{"formula": "Ca₃CoSe₄O₁₂", "sg": "No. 88", "xc": "r2SCAN+U", "bulk over shear modulus": 3.45, "longitudinal sound speed [km/s]": 4.51, "transverse sound speed [km/s]": 2.06, "mean sound speed [km/s]": 2.32, "Debye temperature [K]": 273, "minimum lattice thermal conductivity [W/(m K)]": 0.75}